Calculated properties

* trigonal FeCsO₆I [#149], under an applied pressure of 5 GPa: rMGGAC onset energy of strong light absorption (abs. coeff. 10/μm) 2.794 eV, R at 589 nm 14.17 %, refractive index at 589 nm 2.207, 589 nm extinction coefficient 0.000, refractive index at 193 nm 1.435, 193 nm extinction coefficient 0.790
* triclinic selenium [#2], under an applied pressure of 1 GPa: HSE12 onset energy of strong light absorption (abs. coeff. 10/μm) 2.240 eV, R at 589 nm 36.68 %, refractive index at 589 nm 4.059, 589 nm extinction coefficient 0.219, refractive index at 193 nm 1.517, 193 nm extinction coefficient 1.652; vs experiment: Se (amorphous) at ambient pressure: refractive index = 2.5 (298 K, zero-frequency limit, electronic part only)
* CuCd2GaTe4 [Pmn21]: DFT-HSE06 onset energy of strong light absorption (abs. coeff. 10/μm) 2.370 eV, R at 589 nm 27.64 %, refractive index at 589 nm 3.183, refractive index at 193 nm 1.805, 193 nm extinction coefficient 2.250
* orthorhombic barium indate: DFT-PBEsol onset energy of strong light absorption (abs. coeff. 10/μm) 3.011 eV, R at 589 nm 17.06 %, refractive index at 589 nm 2.379, 589 nm extinction coefficient 0.236, refractive index at 193 nm 2.250, 193 nm extinction coefficient 1.073
* orthorhombic Hf₂MgO₅ [#63], cell parameters taken from MgNb₂O₅: DFT-r2SCAN onset energy of strong light absorption (abs. coeff. 10/μm) 6.021 eV, R at 589 nm 10.32 %, refractive index at 589 nm 1.947, 589 nm extinction coefficient 0.000, refractive index at 193 nm 2.788, 193 nm extinction coefficient 0.555
* rhombohedral oxygen [#166], under an applied pressure of 1.5 GPa: revTPSS onset energy of strong light absorption (abs. coeff. 10/μm) 6.636 eV, R at 589 nm 3.652 %, refractive index at 589 nm 1.472, 589 nm extinction coefficient 0.000, refractive index at 193 nm 2.105, 193 nm extinction coefficient 0.049; vs experiment: O2 (solid) at ambient pressure: refractive index = 1.25 (4 K)
* monoclinic silver tetrachloroaurate [#12], cell parameters taken from AgAuBr₄: HSE06+D3(BJ) onset energy of strong light absorption (abs. coeff. 10/μm) 2.319 eV, R at 589 nm 14.67 %, refractive index at 589 nm 2.242, 589 nm extinction coefficient 0.017, refractive index at 193 nm 0.881, 193 nm extinction coefficient 0.527
* monoclinic ZnN₆ [#5], under an applied pressure of 6 GPa: DFT-HSE06 onset energy of strong light absorption (abs. coeff. 10/μm) 4.467 eV, R at 589 nm 12.84 %, refractive index at 589 nm 2.117, 589 nm extinction coefficient 0.000, refractive index at 193 nm 2.993, 193 nm extinction coefficient 1.428
* orthorhombic yttrium chloride [#59]: optPBE-vdW onset energy of strong light absorption (abs. coeff. 10/μm) 4.334 eV, R at 589 nm 10.62 %, refractive index at 589 nm 1.967, 589 nm extinction coefficient 0.000, refractive index at 193 nm 2.578, 193 nm extinction coefficient 0.723
* rhombohedral CsICl₆ [#148], -4.5% (0001) biaxial strain: DFT-PBEsol onset energy of strong light absorption (abs. coeff. 10/μm) 2.378 eV, refractive index at 589 nm 3.123, 589 nm extinction coefficient 0.004, refractive index at 193 nm 1.400, 193 nm extinction coefficient 0.000
* Hg4Se3S [Cm]: HSE06+D3(BJ) onset energy of strong light absorption (abs. coeff. 10/μm) 3.110 eV, refractive index at 589 nm 3.062, 589 nm extinction coefficient 0.003, refractive index at 193 nm 1.482, 193 nm extinction coefficient 2.136
* orthorhombic aluminum tetraoxycarbide [#36]: r2SCANh onset energy of strong light absorption (abs. coeff. 10/μm) 5.975 eV, R at 589 nm 7.628 %, refractive index at 589 nm 1.763, 589 nm extinction coefficient 0.000, refractive index at 193 nm 2.165, 193 nm extinction coefficient 0.181; vs experiment: Al4CO4 (orthorhombic): refractive index = 2.01 (at 589 nm, greatest principal value)
* monoclinic ordered AgCNTe₀.₇₅S₀.₂₅ [#6], +4.5% (001) biaxial strain: evGW0@r2SCAN onset energy of strong light absorption (abs. coeff. 10/μm) 3.732 eV, R at 589 nm 12.07 %, refractive index at 589 nm 2.065, refractive index at 193 nm 1.838, 193 nm extinction coefficient 1.582
* monoclinic ordered Hf₀.₅Zr₀.₅Mo₂O₈ [#5], -1% (001) biaxial strain: DFT-HSE06 onset energy of strong light absorption (abs. coeff. 10/μm) 4.718 eV, R at 589 nm 14.79 %, refractive index at 589 nm 2.250, 589 nm extinction coefficient 0.000, refractive index at 193 nm 2.451, 193 nm extinction coefficient 1.545
* CsInBiH [P3m1], +2% biaxial strain in the (0001) plane: DFT-PBEsol onset energy of strong light absorption (abs. coeff. 10/μm) 1.313 eV, R at 589 nm 37.55 %, refractive index at 589 nm 3.644, 589 nm extinction coefficient 1.331, refractive index at 193 nm 0.649, 193 nm extinction coefficient 1.429
* orthorhombic HfO₃ [#63], -0.5% (010) biaxial strain: rev-vdW-DF2 onset energy of strong light absorption (abs. coeff. 10/μm) 5.526 eV, R at 589 nm 12.95 %, refractive index at 589 nm 2.124, 589 nm extinction coefficient 0.000, refractive index at 193 nm 3.023, 193 nm extinction coefficient 0.483